First-principles data

formula & space group & system & functional & mean density of states in a window of roughly ±0.2 eV centred on E$_F$ [states/eV per atom] & average v$_F$ [10⁵ m/s] & unscreened plasma energy averaged over polarisation directions [eV] & basal-plane Drude plasma energy ħω_p [eV] & Drude ħω_p (c-axis component) [eV] & orientation-averaged ρλ product [10⁻¹⁶ Ω m²] \\
\hline
tetragonal Pt$_3$Cd & #123 & constrained to the Pt$_3$Au lattice & DFT-PBEsol & 1.106 & 3.550 & 6.223 & 7.034 & 4.151 & 7.263 \\